* Sm3GaO6 (No. 36): r²SCAN (remark: signs depend on the cell's orientation) d15 6.4 pC/N, d24 2.5 pC/N, d31 -0.2 pC/N, d32 -1.2 pC/N, d33 0.9 pC/N
* indium(II) sulfide (No. 160): r2SCAN+rVV10 and r2SCAN (remark: signs depend on the cell's orientation) d15 3.9 pC/N, d22 0.2 pC/N, d31 0.3 pC/N, d33 -0.9 pC/N
* KCoPO4·H2O (No. 7): r2SCAN+U and HSE06 (remark: signs depend on the cell's orientation) d11 -4.0 pC/N, d12 0.8 pC/N, d13 -1.6 pC/N, d15 -7.4 pC/N, d24 -3.6 pC/N, d26 5.3 pC/N
* La3Gd5O12 (No. 24): r2SCAN and HSE06 (remark: signs depend on the cell's orientation) d14 -0.3 pC/N, d25 -0.1 pC/N, d36 -0.4 pC/N
* shannonite (dilead oxide carbonate): r²SCAN (remark: signs depend on the cell's orientation) d14 9.4 pC/N, d25 1.2 pC/N, d36 -9.2 pC/N
* ordered Mg0.8Zn0.2Se (No. 160): r2SCAN+rVV10 and r2SCAN (remark: signs depend on the cell's orientation) d15 6.6 pC/N, d22 2.3 pC/N, d31 2.1 pC/N, d33 -4.1 pC/N
* ordered Mg0.2Cd0.8S (No. 160): r2SCAN+rVV10 and r2SCAN (remark: signs depend on the cell's orientation) d15 6.8 pC/N, d22 5.7 pC/N, d31 3.8 pC/N, d33 -7.7 pC/N
* FeTa3(PO4)6 (No. 146): r2SCAN+U and HSE06 (remark: signs depend on the cell's orientation) d11 0.1 pC/N, d14 0.9 pC/N, d15 0.7 pC/N, d22 0.4 pC/N, d31 0.9 pC/N, d33 -1.9 pC/N
* Cu2ZnSiTeSe3 (Cm): r²SCAN (remark: signs depend on the cell's orientation) d31 -0.8 pC/N, d32 0.3 pC/N, d33 0.6 pC/N, d35 -0.3 pC/N
* Ba3Sr3Sb4As2 (No. 189): r2SCAN+rVV10 and r2SCAN (remark: signs depend on the cell's orientation) d11 -2.7 pC/N
* Nd2Be2SiO7 (No. 113): r²SCAN (remark: signs depend on the cell's orientation) d14 4.8 pC/N, d36 4.0 pC/N
* CaB5O7F3 (No. 36): r²SCAN (remark: signs depend on the cell's orientation) d15 1.1 pC/N, d24 -0.8 pC/N, d31 -0.8 pC/N, d32 1.1 pC/N, d33 5.1 pC/N
* ScVCo2Sb2 (No. 31): r²SCAN (remark: signs depend on the cell's orientation) d15 17.8 pC/N, d24 -9.5 pC/N, d31 7.2 pC/N, d32 -6.7 pC/N, d33 1.1 pC/N
* wurtzite-stannite Ag2ZnGeS4: r²SCAN (remark: signs depend on the cell's orientation) d15 -7.0 pC/N, d24 -13.8 pC/N, d31 -0.7 pC/N, d32 -4.6 pC/N, d33 5.0 pC/N
* RuSbO4 (No. 109): r2SCAN and HSE06 (remark: signs depend on the cell's orientation) d15 -1.2 pC/N, d31 -0.3 pC/N, d33 0.4 pC/N
* ordered K0.5Li0.5NH2SO3 (No. 4): r²SCAN (remark: signs depend on the cell's orientation) d14 3.2 pC/N, d16 -1.6 pC/N, d21 -2.1 pC/N, d22 -5.3 pC/N, d23 5.8 pC/N, d25 2.6 pC/N
* ordered Cd0.5Zn0.5O (No. 115): r²SCAN (remark: signs depend on the cell's orientation) d15 -29.2 pC/N, d31 -8.0 pC/N
* ordered Ga0.125Al0.875N (No. 8): r²SCAN (remark: signs depend on the cell's orientation) d11 -4.5 pC/N, d12 1.9 pC/N, d13 1.9 pC/N, d15 0.0 pC/N, d24 0.1 pC/N, d26 2.6 pC/N
* SrLa2ZrO6 (No. 146): r²SCAN (remark: signs depend on the cell's orientation) d11 -1.9 pC/N, d14 0.2 pC/N, d15 -7.4 pC/N, d22 -1.2 pC/N, d31 0.3 pC/N, d33 -10.6 pC/N
* MgZnSe2 (Cm): r2SCAN+rVV10 and r2SCAN (remark: signs depend on the cell's orientation) d31 0.8 pC/N, d32 -1.8 pC/N, d33 1.0 pC/N, d35 -3.3 pC/N
* BaAg2SnTeSe3 (P1): r2SCAN+rVV10 and r2SCAN (remark: signs depend on the cell's orientation) d21 1.0 pC/N, d22 5.2 pC/N, d23 -1.4 pC/N, d24 -3.8 pC/N, d25 -0.6 pC/N, d26 -7.0 pC/N
* Cu2InAlTe4 (I-42m): r2SCAN+rVV10 and r2SCAN (remark: signs depend on the cell's orientation) d14 -1.2 pC/N, d36 0.3 pC/N
* La3Ge6N11 (P4bm): r²SCAN (remark: signs depend on the cell's orientation) d15 -9.7 pC/N, d31 -0.6 pC/N, d33 -5.6 pC/N
* TiMnCoGe (No. 216): r²SCAN (remark: signs depend on the cell's orientation) d14 -5.1 pC/N